{"compound": "HfGe2BiO8", "system": "(100) film, about 10 Å thick, with Se for the outermost O", "method": "r²SCAN", "remark": "doubtful", "electronic density of states near the Fermi level (within about 0.2 eV) [states/eV per atom]": 0.134}
{"compound": "CaMn2NP", "space_group": "Cmcm, No. 63", "method": "BEEF-vdW", "electronic density of states near the Fermi level (within about 0.2 eV) [states/eV per atom]": 0.640, "spin polarisation in the vicinity of the Fermi level [%]": 2.01, "largest local magnetic moment (spin contribution) [Bohr magnetons]": 1.596}
{"compound": "Nb2MnPd", "space_group": "P4/mmm", "system": "(110) surface, 4.1 Å film", "method": "HSE03", "electronic density of states near the Fermi level (within about 0.2 eV) [states/eV per atom]": 0.950}
{"compound": "Mg3Au2Zn4 intermetallic", "space_group": "C2/m, No. 12", "system": "(010)-oriented surface, slab thickness = 8.5 Å", "method": "HSE", "remark": "doubtful", "electronic density of states near the Fermi level (within about 0.2 eV) [states/eV per atom]": 0.411}
{"compound": "lutetium iron germanide LuFe4Ge2", "space_group": "P42/mnm, No. 136", "system": "(100)-oriented surface, slab thickness = 10.5 Å", "method": "HSE", "electronic density of states near the Fermi level (within about 0.2 eV) [states/eV per atom]": 0.406, "spin polarisation in the vicinity of the Fermi level [%]": -16.89, "largest local magnetic moment (spin contribution) [Bohr magnetons]": 3.136}
{"compound": "strontium manganese antimonide SrMnSb2", "space_group": "P4/nmm, No. 129", "system": "(101)-oriented surface, slab thickness = 12.2 Å", "method": "GGA-PBEsol", "remark": "not the ground state", "electronic density of states near the Fermi level (within about 0.2 eV) [states/eV per atom]": 0.577, "spin polarisation in the vicinity of the Fermi level [%]": 11.29, "largest local magnetic moment (spin contribution) [Bohr magnetons]": 2.910}
{"compound": "FePt2Au intermetallic", "system": "(11-20)-oriented film, ~8 Å thick", "method": "DFT-LDA", "electronic density of states near the Fermi level (within about 0.2 eV) [states/eV per atom]": 0.784, "spin polarisation in the vicinity of the Fermi level [%]": -36.91, "largest local magnetic moment (spin contribution) [Bohr magnetons]": 3.129}
{"compound": "MoPtPdNi", "space_group": "P4mm", "system": "(110) surface, 5.7 Å film", "method": "r²SCAN", "electronic density of states near the Fermi level (within about 0.2 eV) [states/eV per atom]": 0.913}
{"compound": "Ru3Ir2Co intermetallic", "space_group": "P-3m1, No. 164", "method": "BEEF-vdW", "electronic density of states near the Fermi level (within about 0.2 eV) [states/eV per atom]": 1.110, "spin polarisation in the vicinity of the Fermi level [%]": -11.38, "largest local magnetic moment (spin contribution) [Bohr magnetons]": 1.446}
{"compound": "Mg6Y2Zr intermetallic", "space_group": "P6/mmm, No. 191", "system": "(11-20)-oriented surface, slab thickness = 8.9 Å", "method": "r²SCAN", "electronic density of states near the Fermi level (within about 0.2 eV) [states/eV per atom]": 1.132}
{"compound": "Hf2ZrCN2", "space_group": "Immm", "method": "r²SCAN+SOC", "electronic density of states near the Fermi level (within about 0.2 eV) [states/eV per atom]": 0.261}
{"compound": "Ti4FeNi intermetallic", "space_group": "P4/mmm, No. 123", "system": "(101)-oriented surface, slab thickness = 11.3 Å", "method": "GGA-PBEsol", "electronic density of states near the Fermi level (within about 0.2 eV) [states/eV per atom]": 1.029}
{"compound": "WNi3", "space_group": "P63/mmc", "method": "DFT-LDA", "electronic density of states near the Fermi level (within about 0.2 eV) [states/eV per atom]": 0.971}
{"compound": "MoNiAu2", "space_group": "P4mm", "system": "(110) surface, 7.8 Å film", "method": "r²SCAN", "electronic density of states near the Fermi level (within about 0.2 eV) [states/eV per atom]": 0.661}
{"compound": "Sc4Au3In", "space_group": "R-3m", "system": "(11-20) surface, 9.6 Å film", "method": "r²SCAN+SOC", "electronic density of states near the Fermi level (within about 0.2 eV) [states/eV per atom]": 0.603}
{"compound": "YbRu2Ge2", "space_group": "I4/mmm", "system": "(100) surface, 4.2 Å film", "method": "r²SCAN+SOC", "remark": "doubtful: the average over energy may be far from the value at the Fermi level itself, and can even change the other way", "electronic density of states near the Fermi level (within about 0.2 eV) [states/eV per atom]": 2.605}